First-principles data

Task: estimate the r²SCAN result for a (12-30) slab of La3Mg3Ni2Au (space group P-6, hexagonal) (NM calculation).
Answer: surface formation energy 0.96 J m⁻²

Task: estimate the r²SCAN result for the (11-21) surface of Ca2RhSi3 (space group P6/mmm).
Answer: surface formation energy 1.10 J m⁻²

Q: What does r2SCAN+rVV10 give for a (001) slab of LiPtBi (space group P4/nmm, tetragonal)?
A: The surface formation energy is 0.45 J m⁻².

Q: What does GGA-PBE give for a (001) slab of LaAu (space group Pnma, orthorhombic)?
A: The surface formation energy is 0.82 J m⁻².